Calculated properties

At the optB88-vdW level, orthorhombic Hf2NbZr3GeSi2 (space group Amm2) (remark: doubtful: it includes the strain energy of another functional's geometry) shows a Hf3Zr3GeSi2–Nb3Zr3GeSi2 mixing energy (P-62m endmembers as reference) of -10.02 meV per atom.